niobium phosphide (NbP4) in No. 15 | a learned potential, Reuss's bound at 300 K, on a structure that the potential relaxed and DFT didn't | MLFF Reuss bound on the bulk modulus at T = 300 K 127.7 GPa
TcAlSi in P4/nmm | PET-OMAD, Reuss's bound at 300 K (on a structure that the potential relaxed and DFT didn't) | MLFF Reuss bound on the bulk modulus at T = 300 K 174 GPa
terbium palladium phosphide (TbPd2P2) in No. 139 | a learned potential, Reuss's bound at 300 K, on a structure that the potential relaxed and DFT didn't | MLFF Reuss bound on the bulk modulus at T = 300 K 141.2 GPa
Zn8I2O15 in No. 162 | a learned potential, Reuss's bound at 300 K, on a structure that the potential relaxed and DFT didn't | MLFF Reuss bound on the bulk modulus at T = 300 K 142.7 GPa
La5Ni2Ru3 intermetallic in No. 199 | a learned potential, Reuss's bound at 300 K, on a structure that the potential relaxed and DFT didn't | MLFF Reuss bound on the bulk modulus at T = 300 K 72 GPa
MgIrZn2 intermetallic in No. 139 | a learned potential, Reuss's bound at 300 K, on a structure that the potential relaxed and DFT didn't | MLFF Reuss bound on the bulk modulus at T = 300 K 122.7 GPa
cobalt iridium arsenide (Co3IrAs4) in No. 6 | a learned potential, Reuss's bound at 300 K, on a structure that the potential relaxed and DFT didn't | MLFF Reuss bound on the bulk modulus at T = 300 K 153.7 GPa
Rh3Pb7 intermetallic in No. 229 | a learned potential, Reuss's bound at 300 K, on a structure that the potential relaxed and DFT didn't | MLFF Reuss bound on the bulk modulus at T = 300 K 85.5 GPa
scandium arsenide (ScAs) in No. 225 | PET-OMAD, Reuss's bound at 300 K (on a structure that the potential relaxed and DFT didn't) | MLFF Reuss bound on the bulk modulus at T = 300 K 82 GPa
Tb2Rh2In intermetallic in No. 71 | a learned potential, Reuss's bound at 300 K, on a structure that the potential relaxed and DFT didn't | MLFF Reuss bound on the bulk modulus at T = 300 K 106.2 GPa
calcium palladium arsenide (CaPdAs) in No. 189 | PET-OMAD, Reuss's bound at 300 K (on a structure that the potential relaxed and DFT didn't) | MLFF Reuss bound on the bulk modulus at T = 300 K 81 GPa
antiperovskite La3InO in Pm-3m | PET-OMat, Reuss's bound at 300 K, on a structure that the potential relaxed and DFT didn't | MLFF Reuss bound on the bulk modulus at T = 300 K 62.5 GPa
ThRuPN in No. 129 | PET-MAD, Reuss's bound at 300 K (on a structure that the potential relaxed and DFT didn't) | MLFF Reuss bound on the bulk modulus at T = 300 K 101 GPa
zirconium tin boride (Zr2SnB2) in No. 187 | a learned potential, Reuss's bound at 300 K, on a structure that the potential relaxed and DFT didn't | MLFF Reuss bound on the bulk modulus at T = 300 K 158.8 GPa
Na7Pt3 intermetallic in No. 186 | a learned potential, Reuss's bound at 300 K, on a structure that the potential relaxed and DFT didn't | MLFF Reuss bound on the bulk modulus at T = 300 K 18.7 GPa
Ir3ZnGa2 intermetallic in No. 123 | a learned potential, Reuss's bound at 300 K, on a structure that the potential relaxed and DFT didn't | MLFF Reuss bound on the bulk modulus at T = 300 K 228.2 GPa